gas-phase dissociation AlH(NMe2) → Al(NMe2) + H by r2SCAN-D4//ωB97X-D3(BJ) (remark: not checked against measurements) → bond dissociation energy at 0 K 1.99 eV
unimolecular gas-phase decomposition of HfCl2(OH)2 to HfCl2(OH) + OH by B2GP-PLYP-D3(BJ)//ωB97X-D3(BJ) (remark: not checked against measurements) → bond dissociation energy at 0 K 5.76 eV
gas-phase dissociation Ga(hfac) → Ga + hfac, hfac: hexafluoroacetylacetonato by PBE0-D3(BJ)//ωB97X-D3(BJ) (remark: not checked against measurements) → bond dissociation energy at 0 K 4.56 eV
the gas-phase dissociation GaCl3(PH3) → GaCl3 + PH3 by ωB97M-V//ωB97X-D3(BJ) (remark: not checked against measurements) → bond dissociation energy at 0 K 0.64 eV
the gas-phase dissociation Ru(acac) → Ru + acac, acac: acetylacetonato by PBE0-D3(BJ)//ωB97X-D3(BJ) (remark: not checked against measurements; a ground state's spin is unsure; an atom's spin-orbit lowering may be too small) → bond dissociation energy at 0 K 3.21 eV
dissociation of GaF2 into GaF and F in the gas phase by B2GP-PLYP-D3(BJ)//ωB97X-D3(BJ) (remark: not checked against measurements) → bond dissociation energy at 0 K 2.92 eV
dissociation of TiF2(NH2) into TiF(NH2) and F in the gas phase by PBE0-D3(BJ)//ωB97X-D3(BJ) (remark: not checked against measurements) → bond dissociation energy at 0 K 6.37 eV
dissociation of WO2Cl2 into WO2Cl and Cl in the gas phase by r2SCAN-D4//ωB97X-D3(BJ) (remark: not checked against measurements) → bond dissociation energy at 0 K 4.73 eV